Calculated properties

We ran MACE-MPA-0 (machine-learned potential) on BAl$_{4}$PSb$_{4}$ (space group R3m) and found that its bulk modulus is 63 GPa.
We ran SevenNet-l3i5 (machine-learned potential) on ZnPb$_{2}$SnTe$_{4}$ (zinc lead tin telluride) (space group P2/m) and found that its bulk modulus is 39 GPa.
When Mg2Cd2Se3S (space group Imm2) is calculated with DFT (PBEsol), the bulk modulus is 71 GPa.
When the Nb-Zn-Pt compound Nb$_{3}$ZnPt$_{4}$ (space group I4/mmm) is calculated with HSE06 hybrid DFT, the bulk modulus is 240 GPa.
We ran DFT (PBEsol) on Nb5W3 (space group R32) and found that its bulk modulus is 218 GPa.
When Pb$_{5}$S$_{3}$Te$_{2}$ (space group C2/m) is calculated with SevenNet-l3i5 (machine-learned potential), the bulk modulus is 43 GPa.
When CsAuF$_{5}$ (cesium gold fluoride) (space group C2/m) is calculated with DFT (PBEsol), the bulk modulus is 18 GPa.
When W2TaB2 (space group P4/mbm) is calculated with DFT (PBEsol), the bulk modulus is 323 GPa.
When ZrSn$_{3}$Se$_{8}$ (zirconium tin selenide) (space group P2/m) is calculated with rVV10, the bulk modulus is 35 GPa.
We ran PET-MAD-S 1.6 (machine-learned potential) on the Ba-Pd-Au compound BaPd$_{2}$Au$_{4}$ (space group I4/mmm) and found that its bulk modulus is 100 GPa.
When YLuVAsO$_{8}$ (space group I$\bar{4}$m2) is calculated with DFT (PBEsol), the bulk modulus is 141 GPa.
When BaCoNiAs$_{2}$ (barium cobalt nickel arsenide) (space group I$\bar{4}$m2) is calculated with DFT (PBEsol), the bulk modulus is 76 GPa.
When CsKAsF$_{6}$ (space group P3m1) is calculated with HSE06 hybrid DFT, the bulk modulus is 11 GPa.
We ran DFT (PBEsol) on silicon diselenide (SiSe$_{2}$) (space group I$\bar{4}$2d) and found that its bulk modulus is 23 GPa.
When YRhTe (yttrium rhodium telluride) (space group F$\bar{4}$3m) is calculated with DFT (PBEsol), the bulk modulus is 111 GPa.
When the Ir-Au compound Ir$_{5}$Au (space group P4/mmm) is calculated with PET-OMat-S (machine-learned potential), the bulk modulus is 274 GPa.